[PBEsol+DMFT] hafnium nickel silicide (HfNi2Si2) in I4/mmm: maximum dynamically screened moment of a d shell in the paramagnetic state = 0.038 μB, maximum equal-time d-shell moment = 0.963 μB, m*/m_band = 1.133
[PBEsol+DMFT] thallium rhodium fluoride (TlRhF6) in R-3: maximum dynamically screened moment of a d shell in the paramagnetic state = 0.046 μB, maximum equal-time d-shell moment = 0.813 μB
[PBEsol+DMFT] CoGeN2 in P63/mmc: maximum dynamically screened moment of a d shell in the paramagnetic state = 0.189 μB, maximum equal-time d-shell moment = 1.400 μB, m*/m_band = 1.242
[PBEsol+DMFT] Ta2NbRu intermetallic in Fm-3m: maximum dynamically screened moment of a d shell in the paramagnetic state = 0.110 μB, maximum equal-time d-shell moment = 1.708 μB, m*/m_band = 1.087
[PBEsol+DMFT] Gd2MnCo2 intermetallic in Immm (remark: not the ground state): maximum dynamically screened moment of a d shell in the paramagnetic state = 2.727 μB, maximum equal-time d-shell moment = 3.113 μB
[PBEsol+DMFT] RuSF in P3m1: maximum dynamically screened moment of a d shell in the paramagnetic state = 0.283 μB, maximum equal-time d-shell moment = 1.510 μB, m*/m_band = 1.278
[PBEsol+DMFT] RuAl3 intermetallic in Pm-3n: maximum dynamically screened moment of a d shell in the paramagnetic state = 0.058 μB, maximum equal-time d-shell moment = 1.404 μB, m*/m_band = 1.071
[PBEsol+DMFT] copper molybdenum bromide (Cu2MoBr6) in R-3, (0001)-plane biaxial strain: +2.4%: maximum dynamically screened moment of a d shell in the paramagnetic state = 2.179 μB, maximum equal-time d-shell moment = 2.634 μB
[PBEsol+DMFT] TiCuSiP in P4/nmm, same cell size and shape as ZrCuSiP: maximum dynamically screened moment of a d shell in the paramagnetic state = 0.059 μB, maximum equal-time d-shell moment = 1.613 μB, m*/m_band = 1.107
[PBEsol+DMFT] titanium germanide (Ti3Ge) in Pm-3n: maximum dynamically screened moment of a d shell in the paramagnetic state = 0.278 μB, maximum equal-time d-shell moment = 1.669 μB, m*/m_band = 1.286
[PBEsol+DMFT] Sn2TiS3Se3 in P3m1: maximum dynamically screened moment of a d shell in the paramagnetic state = 0.033 μB, maximum equal-time d-shell moment = 1.430 μB
[PBEsol+DMFT] hafnium titanium bismuth phosphide (Hf3TiBi2P2) in P3m1: maximum dynamically screened moment of a d shell in the paramagnetic state = 0.075 μB, maximum equal-time d-shell moment = 1.645 μB, m*/m_band = 1.057